According to r2SCAN+rVV10, Ag3VS4 [P-43m] has an average volume per atom of 21.9 Å^3/atom.
At the HSE06 level, TaHfYO6 [Pna21, No. 33] shows an average volume per atom of 12.4 Å^3/atom.
At the r2SCAN+rVV10 level, antifluorite Rh2As shows an average volume per atom of 15.2 Å^3/atom.
According to r2SCAN, CoFeB8 [P2/m, No. 10] has an average volume per atom of 7.2 Å^3/atom.
At the vdW-DF3-opt2 level, ZrBa2Se4 [I4/mmm, No. 139] shows an average volume per atom of 31.0 Å^3/atom.
At the r2SCAN level, Cu2Pt6Ta [P-31m, No. 162] shows an average volume per atom of 14.9 Å^3/atom.
According to r2SCAN, Ir2NiO6 [P321, No. 150] has an average volume per atom of 9.9 Å^3/atom.
According to r2SCAN+rVV10, SnCdAs4 [Pnma, No. 62] has an average volume per atom of 27.4 Å^3/atom.
At the r2SCANh level, Ba4As2Se [I-42d] shows an average volume per atom of 35.4 Å^3/atom.
According to HSE06, LuNb11O29 [P1] has an average volume per atom of 14.1 Å^3/atom.
At the PBE0 level, Ba7Ca8Ni(O2)16 [P1] (no spin) shows an average volume per atom of 14.8 Å^3/atom.
At the r2SCAN level, Cd4Re25 [I-43m, No. 217] (NM calculation) shows an average volume per atom of 15.5 Å^3/atom.
At the PBEsol level, NbHf6N8 [Fm-3m, No. 225] shows an average volume per atom of 11.8 Å^3/atom.
At the r2SCAN level, MoTi5Sb3 [P63/mcm, No. 193] shows an average volume per atom of 18.0 Å^3/atom.
At the r2SCAN level, Zr21Si6C6N22 [R-3m] shows an average volume per atom of 11.7 Å^3/atom.
At the HSE06 level, ZnYAsO [R-3m, No. 166] shows an average volume per atom of 17.5 Å^3/atom.